{"compound": "bixbyite In2O3", "space_group": "Ia-3", "system": "Hg on In's site, charge 0, spin 1/2, on the In site with 6 O at a mean 2.19 Å, about C2 symmetry, nucleus: In with 6 O at 2.11 to 2.22 Å, 4.17 Å from the atom with the most spin, mean of 2 alike", "method": "DD-PBE0 on HSE06 geometries", "¹¹⁵In nuclear quadrupole coupling constant [MHz]": 158, "Voronoi atomic spin population ρ [electrons]": -0.001}
{"compound": "InGaZnO4", "space_group": "P2/m", "system": "Zn on Ga's site next to a vacancy of O, Ga and Zn ordered in rows, charge 0, spin 1/2, on the O site with 2 Ga and 2 Zn at a mean 1.99 Å, about Cs symmetry, nucleus: In with 6 O at 2.15 to 2.21 Å, 3.57 Å from the atom with the most spin, mean of 2 alike", "method": "HSE06", "remark": "this charge is never the stable one", "¹¹⁵In nuclear quadrupole coupling constant [MHz]": 142, "asymmetry parameter η": 0.69, "Voronoi atomic spin population ρ [electrons]": 0.003, "integrated s spin density inside the atomic PAW sphere [electrons]": 0.002, "site-projected net spin of p character (PAW sphere) [electrons]": 0.001}